{"compound": "hafnium carbide HfC", "space_group": "Fm3̄m, No. 225", "system": "coherent twin boundary through the anions on (111)", "method": "RPBE on r2SCAN geometries", "remark": "not checked against measurements", "fault energy [mJ/m²]": 1713}
{"compound": "the gas-phase reaction Cr(dmp)3 → Cr(dmp)2 + dmp", "system": "dmp: 3-dimethylaminopropyl", "method": "PBE0-D3(BJ)", "Cr-C distance to the leaving ligand in the reactant [Å]": 2.079, "Cr-N distance to the leaving ligand in the reactant [Å]": 2.493, "total Wiberg-Mayer bond order to the leaving ligand": 0.83, "Bader charge on the leaving ligand in the reactant [e]": -0.46, "electronic dissociation energy to unrelaxed fragments [kJ/mol]": 321}
{"compound": "α-quartz SiO2", "space_group": "P3221", "system": "Na on Si's site", "method": "r2SCAN with HSE06 band edges", "remark": "such peaks were too low in GaN", "emission peak if radiative (electron capture at charge 0) [eV]": 3.25}
{"compound": "amorphous In-Ga-Zn-O (In:Ga:Zn = 2:2:1)", "system": "Ga atom (bonded to 4 O at 1.87 to 1.90 Å), sample 2, generated by quenching, no defect introduced", "method": "HSE06 on r2SCAN geometries", "remark": "such values missed their lab check; a learned potential made the glass", "quadrupole coupling C_Q of ⁷¹Ga [MHz]": -17.2}
{"compound": "surface reaction SiBrN(CH₃)₂_ads → N(CH₃)₂_ads + SiBr_ads on tetragonal MoSi₂(112), Si termination", "method": "harmonic transition-state theory on RPBE//rev-vdW-DF2", "remark": "the surface itself rearranges", "log10 of the backward rate constant in s⁻¹ (300 °C, per site at unit coverages)": 8.7}
{"compound": "Ni(111) with adsorbed CH₂C(O)NC", "method": "r2SCAN+rVV10//rev-vdW-DF2", "remark": "the same calculation in rev-vdW-DF2 missed its lab check", "formation energy (against CH4(g), NH3(g), H2O(g) and H2(g)) [eV]": 5.08}
{"compound": "the (313) twin boundary in C54 TiSi2", "system": "with a the shortest axis and c the longest", "method": "LAK + Landauer transport", "remark": "the same calculation in r2SCAN missed its lab check on pure metals' clean boundaries", "specific resistance [fΩ m²]": 1.77, "mean electron reflection probability [%]": 53.3, "Landauer conductance per area [×10¹⁵ S/m²]": 0.3009}
{"compound": "In(acac)3 adsorbed on hydroxylated wurtzite ZnO(0001), with 5.6 bridging OH per nm²", "system": "molecular adsorption, coverage 0.69 nm⁻²", "method": "rev-vdW-DF2//r2SCAN+rVV10", "remark": "not checked against measurements; partly dissociated, with a bond stretched by over 18%; the slab has an unscreened polarization field; a bond of the surface opens", "adsorption energy (negative if bound) [eV]": -1.77}
{"compound": "(100) boundary between ferroelectric domains with polarizations 180° apart in tetragonal PbTiO₃", "system": "at -1% biaxial strain perpendicular to the polar axis", "method": "LDA on r2SCAN+rVV10 geometries", "remark": "not checked against measurements", "wall energy [mJ/m²]": 276.8}
{"compound": "an O vacancy in amorphous Ga2O3", "system": "180-atom sample no. 1", "method": "HISS", "remark": "a learned potential made the glass; not checked against measurements; the highest saddle's energy is only estimated", "long-range migration barrier from the deepest site (charge +2) [eV]": 2.16}
{"compound": "BN", "space_group": "P6₃mc, No. 186", "system": "slip by 1/3[-1-123] on (11-22), interlayer distance across the slip plane: 0.82 Å", "method": "HSE06 on r2SCAN geometries", "remark": "not checked against measurements", "unstable stacking fault energy (also relaxed sideways) [mJ/m²]": 6698}
{"compound": "reaction TiCpCl2* + AlH(CH3)2Cl* → Ti(CH3)CpCl2* + AlH(CH3)Cl* on Al-terminated Al3Ti(110)", "method": "harmonic transition-state theory on optB88-vdW//rev-vdW-DF2", "remark": "the same calculation in rev-vdW-DF2 missed its lab check on barriers; a much lower path may exist", "log10 of the forward rate constant in s⁻¹ (200 °C, per site at unit coverages)": -6.7, "log10 of the forward rate constant in s⁻¹ (300 °C, per site at unit coverages)": -3.2, "log10 of the forward rate constant in s⁻¹ (400 °C, per site at unit coverages)": -0.8, "log10 of the backward rate constant in s⁻¹ (300 °C, per site at unit coverages)": 1.5}
{"compound": "Si₂H₆ on the (111) surface of rhodium precovered with 6.0 chlorine atoms per nm²", "system": "periodic surface cell of 1.01 square nanometres", "method": "RPBE//rev-vdW-DF2", "remark": "the same calculation in rev-vdW-DF2 missed its lab check on clean surfaces; it may split as it lands", "adsorption energy (negative if bound) [eV]": 0.23}
{"compound": "P at the Σ5 (001) twist boundary in face-centred cubic Ir", "system": "1 solute atom per 0.74 nm²", "method": "RPBE", "remark": "the same calculation in r2SCAN missed its lab check", "segregation energy from a substitutional site in bulk Ir (negative if bound) (most stable site) [eV]": -1.45}
{"compound": "wurtzite Ga₀.₆₇Sc₀.₃₃N(0001) capacitor with Ti(0001) electrodes under short-circuit boundary conditions", "system": "film thickness 8 cation layers, ordered zigzag chains of the minor cation, hcp Ti constrained to the film's in-plane lattice, one domain", "method": "PBEsol with a finer k-mesh on r2SCAN+rVV10 geometries", "remark": "the same calculation in r2SCAN+rVV10 missed its lab check; an electrode reconstructed; an interface reacted; includes any change in the interface's bonding", "change in the electron barrier on polarization switching (pointing away from the electrode minus toward it) [eV]": -0.55}
{"compound": "freestanding (011)-oriented HfO₂ thin film 8 cation layers thick, cut from the ferroelectric orthorhombic Pca2_1 phase", "system": "P ∥ c, 4 H₂O(ads) per face and 1 H⁺ transferred (+ face → − face) per 37 Å² cell", "method": "LDA on r2SCAN+rVV10 geometries", "remark": "not checked against measurements; rough, as the bare film leaves this phase", "energy change from the bare film (per cell, taking up H2O, negative if favorable) [eV]": -12.172}
{"compound": "MoP", "space_group": "P-6m2", "system": "Cu migration by the vacancy mechanism, on Mo's site, paired with a vacancy of Mo, rich limits set by the pure elements or spontaneous vacancies, ignoring other compounds", "method": "optB86b-vdW on r2SCAN geometries", "remark": "the same calculation in r2SCAN missed its lab check; a structure wasn't relaxed in its final electronic state; a saddle isn't fully relaxed; diffusion in real samples may be far faster", "activation energy of diffusion with equilibrium vacancies (Mo-rich) [eV]": 5.84, "activation energy of diffusion with equilibrium vacancies (P-rich) [eV]": 4.47}
{"compound": "fluorosilicate glass (SiOF) with 7% F (modelled as Si36F8O68)", "system": "one He atom, at one cell's lowest site, centred 3.16 Å from the nearest atom of the undisturbed glass, closest contact He to O 3.16 Å", "method": "r2SCAN+rVV10", "remark": "not checked against measurements; the glass is a bond-switching model", "solution energy (from the free gas, negative if bound) [eV]": -0.04, "zero-point correction to the solution energy [eV]": 0.01}
{"compound": "OH/4H-SiC(0001) (1 ML, Si on-top sites)", "system": "band of the torsion of OH bonded to Si (mixed with the motion of the slab's own bonds; 7 modes per cell), slab model with a cell area of 1.0 nm²", "method": "rev-vdW-DF2", "remark": "an idealized termination; less sure, as it couples to atoms that were held", "harmonic wavenumber (intensity-weighted mean) [cm-1]": 527}
{"compound": "bare Pt(111) following bromine adsorption, 5.0 × 10¹⁴ cm⁻² Br added", "system": "removal of one surface atom as PtBr4(g), in-plane supercell area: 0.80 nm2", "method": "rev-vdW-DF2//r2SCAN+rVV10", "remark": "not checked against measurements; an upper bound; r2SCAN+rVV10's magnetism here may be an artefact", "removal energy (at the easiest site found, with any ligands taken from the surface) [eV]": 6.63}
{"compound": "wurtzite GaN", "space_group": "P6₃mc, No. 186", "system": "point defect Cu_Ga, charge +1, spin 3/2, about C3v symmetry, nucleus: Ga with 4 N at 1.94 to 1.96 Å, 5.2 Å from the atom with the most spin", "method": "hybrid DFT (HSE06)", "quadrupole coupling eQVzz/h of ⁶⁹Ga [MHz]": 6.01, "field-gradient asymmetry η": 0.00, "net spin on the atom (in its Voronoi cell) [electrons]": -0.001, "net p spin on the atom (in its PAW sphere) [electrons]": -0.001}
{"compound": "the intermediate in the aqueous cleavage of the Si-C bond of Si(OSiH3)3-CH3 (a cluster model of a low-k organosilicate) by two HF", "system": "3 further explicit waters, etchant at 1 mol/L, its parts already together, associative path; at this point: adduct", "method": "ωB97M-V/SMD//B3LYP-D4", "Si-C Wiberg bond order (bond to the leaving group)": 0.80, "intrinsic atomic orbital charge on the central Si [e]": 1.79, "intrinsic atomic orbital charge on the leaving C [e]": -0.90, "Si-F Wiberg bond order (new bond)": 0.44}
{"compound": "free-standing 1T-ZrSe₂ monolayer with H at the Se site", "method": "rev-vdW-DF2", "most stable charge with Fermi level in mid gap [e]": 1}
{"compound": "bare α-Al2O3(0001)", "system": "surface O atom (bonded to 5 Al; 2.1 Å below the adsorbate-free surface's top heavy atom) beside reacted SiH2Cl2 (split into SiH2 (on O) and 2 × Cl (on Al)), coverage 0.73 per nm²", "method": "r2SCAN+rVV10", "remark": "other products may be lower", "shortest bond length O-Al [Å]": 1.88, "longest bond length O-Al [Å]": 2.19}